First-principles data

crystal & space group & system & method & remark & result \\
\hline
amorphous In-Zn oxide (In:Zn = 2:1) & - & O atom (bonded to 2 In and 2 Zn; 3.35 Å from the defect) at interstitial H (charge -1; as H on metal; nearest metals Zn at 1.7 Å, In at 2.1 Å, In at 3.0 Å, Zn at 3.3 Å and In at 3.9 Å) & LAK on r²SCAN geometries & such values missed their lab check; a learned potential made the glass; usually not the lowest form at this charge & C_Q(¹⁷O) 2.56 MHz \\
V$_{2}$N (divanadium nitride) & P$\bar{3}$1m & O$_{\mathrm{i}}$ migration, at the highest saddle for diffusion within the (001) plane, O next to 4 V & r2SCAN meta-GGA & - & energy ħω of the lower of the two O modes transverse to the diffusion path (frozen lattice) 39 meV; higher vibrational energy ħω of O perpendicular to the migration path (host atoms fixed) 94 meV \\
4H-silicon carbide & P6$_{3}$mc & complex formed by a scandium dopant on a silicon site and a carbon-site vacancy (ScSi–VC), 4H polytype, charge -2, spin 1/2, on the hexagonal site of C and the quasi-cubic site of Si, about Cs symmetry, nucleus: C with 4 Si at 1.85 to 1.90 Å, 3.58 Å from the atom with the most spin, mean of 2 alike & HSE06 hybrid DFT & - & isotropic ¹³C hyperfine coupling constant 9.03 MHz; dipolar ¹³C hyperfine coupling constant T (A∥ = a$_{iso}$ + 2T) 1.88 MHz; Voronoi atomic spin population ρ 0.017 electrons; N$_{s}$↑ − N$_{s}$↓ in the atom's PAW sphere 0.002 electrons; net p-electron spin within the atom's projector augmented-wave sphere 0.007 electrons \\
elementary step H$_{2}$* + I* ⟶ HI* + H* on I-precovered Mo(321) at 6.3 I per nm² & - & 1.11 nm² cell & r²SCAN+rVV10//rev-vdW-DF2 & the same calculation in rev-vdW-DF2 missed its lab check on clean surfaces' barriers; an adsorbed state may be short-lived; only an estimate, as no saddle converged & barrier height from the separately adsorbed reactants 1.52 eV; reverse activation barrier from the separately adsorbed products 0.88 eV \\
bare (1$\bar{1}$02) surface of α-Al$_{2}$O$_{3}$ & - & C atom (in C5H7O2; bonded to H and 2 C) of reacted acetylacetone (enol) (split into C5H7O2 (on Al) and H (on O)), coverage 0.82 per nm² & HSE06 ΔSCF on r²SCAN+rVV10 geometries & not checked against measurements; other products may be lower & ΔE$_{B}$(C 1s) relative to gas-phase acacH (C bonded to H and 2 C) -0.57 eV \\
low-density non-crystalline InGaZnO$_{4}$ (mass density 5.53 g/cm³) & - & Zn atom (bonded to 4 O; to 5 O without the defect; 2.76 Å from the defect) at interstitial H (charge +1; as a hydroxyl; nearest metals Zn at 2.4 Å, Ga at 2.7 Å, Zn at 2.8 Å, Ga at 2.8 Å and Zn at 2.9 Å) & r2SCAN meta-GGA & such values missed their lab check; a learned potential made the glass & ⁶⁷Zn C_Q 29.9 MHz; η$_{Q}$ 0.58 \\
amorphous phase of In-Ga-Zn-O with 2:1:3 cation stoichiometry & - & In atom (with a share of the trapped electrons; neighbours O at 2.07 and 2.07 Å; nearest metal Zn at 2.67 Å; 3.11 Å from the defect) at interstitial H (charge -1; as a hydroxyl; nearest metals Ga at 2.3 Å, In at 2.7 Å, Zn at 2.7 Å, In at 2.9 Å and In at 3.0 Å) & r²SCAN ΔSCF & not checked against measurements; a learned potential made the glass; the structure isn't a minimum in HSE06; it may ionize in a larger cell; metals trap two of the electrons, and in HSE06 such forms are almost never as stable as charge +1; without the cell's charged background, about 0.2 eV higher per unit of positive charge & In 3d XPS binding energy shift vs. the mean over In atoms in the defect-free film -0.60 eV \\
Al,W:HfO$_{2}$, orthorhombic Pbcn, 12.5% Al + 6.25% W on cation sites & - & stress-free, one quasi-random Hf26Al4W2O64 cell & r²SCAN+rVV10 & not checked against measurements & ΔE vs. Pca2_1 -24.7 meV per formula unit \\
reaction TiI4(g) + Si3H8(g) → TiSi2(s) + SiI4(g) + 4 H2(g) & - & - & ωB97M(2) with measured sublimation enthalpies and rev-vdW-DF2's formation energy of the solid & the same calculation in ωB97M-V missed its lab check & enthalpy of reaction at 298 K -0.83 eV \\
adsorbed MoO$_{2}$Br on the Si-terminated (110) surface of Mo$_{3}$Si at a preadsorbed Si coverage of 20.7 atoms nm⁻² & - & 1.35 nm² cell & rev-vdW-DF2 & the surface itself rearranges; the layer rearranges into a lower form than its reference; an adsorbed state may be short-lived; the layer is metastable & smallest bond length between Mo of the adsorbate and Si of the surface 2.48 Å; smallest bond length between O of the adsorbate and Si of the surface 1.67 Å; Mo–Br bond length in the adsorbate 2.54 Å; longest intra-adsorbate Mo-O bond length 1.97 Å \\
Si$_{2}$CN$_{4}$ (silicon carbodiimide nitride) & Aea2 & tantalum dopant on a silicon site (TaSi) & DD-RSH-CAM & spin-orbit coupling matters here, and is left out; less sure for a partly filled d or f shell; the carriers may be the host's own; a charge may not be stable; this method missed its lab check & (0/2−) defect level above the top of the valence band 5.41 eV; (0/2−) defect level below the bottom of the conduction band 2.05 eV; (2−/3−) defect level above the top of the valence band 7.04 eV; (2−/3−) defect level below the bottom of the conduction band 0.42 eV \\
C & Fd-3m & Ni on C's site, charge +2 & r2SCAN meta-GGA & - & distance of the nickel atom from its nominal lattice position 0.00 Å \\